We ran PBE0-D3(BJ)//ωB97X-D3(BJ) on gaseous SbH2(OiPr) (name: dihydrido(isopropoxo)antimony) (remark: not checked against measurements) and found that its vertical ionization energy is 9.43 eV, its adiabatic electron affinity is 0.19 eV and its anion vertical detachment energy is 1.59 eV.

When an As interstitial defect (As_i) in LiNbO3-type LiO3Ta is calculated with r²SCAN with HSE06 band edges (remark: a lower state may be missing), the highest stable charge is 5 e and the lowest stable charge is -3 e.

When an In atom (bonded to 6 O; 3.15 Å from the defect) at interstitial H (charge +1; as a hydroxyl; nearest metals In at 2.5 Å, In at 2.6 Å, In at 2.9 Å, In at 3.2 Å and Zn at 3.2 Å) in amorphous indium-zinc oxide (1:1 In:Zn) is calculated with HSE06 on r²SCAN geometries (remark: such values missed their lab check, which had only other elements; a learned potential made the glass; includes a lasting rearrangement of the glass), the quadrupole coupling C_Q of ¹¹⁵In is 246 MHz.

We ran rev-vdW-DF2 on adsorbed Ni(CH3CH(CH3)NCHCHNC(CH3)CH3) on NiAl(110) with mixed Al/Ni termination (remark: this method missed its lab check) and found that its formation energy (against Ni(s), CH4(g), NH3(g) and H2(g)) is 7.29 eV.

When the isolated neutral Zr–La diatomic system (lowest-energy state found, μ > 0 for La(δ+) polarity) is calculated with scalar-relativistic r²SCAN, the dipole moment (0.35 Å apart) is 0.03 D, the dipole moment (0.4 Å apart) is -3.78 D, the dipole moment (0.45 Å apart) is -3.00 D, the dipole moment (0.5 Å apart) is -2.23 D, the dipole moment (0.6 Å apart) is -1.18 D and the dipole moment (0.7 Å apart) is -1.72 D.

We ran ωB97X-D3(BJ) on the gas-phase reaction Si(CH3)3(NHSi(CH3)3) + cyclo[OSiH2OSiH2OSiH2] → Si(CH3)3(NHSiH2OSiH2OSiH2OSi(CH3)3) (second reactant: a molecular model of a siloxane ring of three Si; surface modeled: silica) and found that its reaction entropy at 298 K and 1 bar is -158.3 J/(mol K) and its zero-point contribution to the reaction enthalpy is 4.2 kJ/mol.

We ran r²SCAN on interstitial-type H defect near the boundary of non-crystalline HfO2 on non-crystalline Al2O3 (within amorphous HfO2, 4.5 Å off interface 2, attached to 1 O in charge state q = +1, to 2 Hf in charge state q = -1) (remark: one site in one model; a metastable level in HSE06; the H stays a proton, with its electrons on the stack's own atoms; not converged with the cell's size; the same calculation in HSE06 missed its lab check) and found that its transition level above valence band of amorphous HfO2 (0/-1) is 1.21 eV.

We ran r²SCAN with HSE06 band edges on a Zn interstitial defect (Zn_i) in hafnon (HfO4Si) (remark: a lower state may be missing; the host's gap may be too narrow; the carriers probably lie mostly on the host's atoms) and found that its transition level above valence band (+2/0) is 5.10 eV, its transition level below conduction band (+2/0) is 2.15 eV, its transition level above valence band (0/-2) is 5.96 eV and its transition level below conduction band (0/-2) is 1.28 eV.

We ran ωB97M-V//ωB97X-D3(BJ) on the gas-phase dissociation HfCpCl3⁻ → HfCpCl2 + Cl⁻ (remark: not checked against measurements) and found that its dissociation energy at 0 K is 2.18 eV.

We ran PBEsol + a Boltzmann size-effect model on Au2Nb in P6/mmm (Fuchs–Sondheimer p = 0, no grain-boundary scattering, averaged over orientations) (remark: not checked against measurements; its bulk resistivity comes from a calculation that missed its lab check; the phonons aren't converged; the lattice has imaginary phonons at 295 K in one or more functionals) and found that its thin-film resistivity at 295 K (5 nm thick) is 41.0 μΩ cm, its thin-film resistivity at 295 K (10 nm thick) is 30.5 μΩ cm, its thin-film resistivity at 295 K (20 nm thick) is 24.8 μΩ cm and its thin-film resistivity at 295 K (50 nm thick) is 21.3 μΩ cm.

When the isolated neutral Ca–Hf diatomic system (lowest-energy spin-unrestricted solution found) is calculated with scalar-relativistic r²SCAN, the net number of unpaired spins (0.7 Å apart) is 2, the net number of unpaired spins (0.8 Å apart) is 2, the net number of unpaired spins (0.9 Å apart) is 2, the net number of unpaired spins (1 Å apart) is 0.00, the net number of unpaired spins (1.1 Å apart) is 2 and the net number of unpaired spins (1.2 Å apart) is 4.

When Bi on Si's site at the quadruple Shockley stacking fault (4,4) on (0001) in SiC in P63mc (4H polytype, Zhdanov numbers counted towards the Si face, charge +1, relative to its hexagonal site in the bulk on the polar fault's lower-energy side) is calculated with r²SCAN (VASP) (remark: not checked against measurements; uncertain by about 0.01 eV from the potential step across the fault), the site energy (0.9 Å from the fault's middle towards the anion face, in hexagonal stacking) is 0.126 eV, the site energy (1.6 Å from the fault's middle towards the cation face, in cubic stacking) is 0.200 eV, the site energy (3.5 Å from the fault's middle towards the anion face, in cubic stacking) is 0.145 eV, the site energy (4.1 Å from the fault's middle towards the cation face, in cubic stacking) is 0.195 eV and the site energy (13.5 Å from the fault's middle towards the anion face, in cubic stacking) is 0.085 eV.